{"formula": "MoWSSe3", "sg": "Pmn2_1", "case": "(010)-plane biaxial strain: +1%", "xc": "PBE+D3(BJ)", "a [Å]": 3.277, "unit-cell parameter b [Å]": 12.57, "unit-cell edge length c [Å]": 5.671, "mass per unit volume [g/cc]": 7.799, "mean distance to the closest neighbouring atom [Å]": 2.494, "shortest W–neighbor distance in the first coordination shell [Å]": 2.531}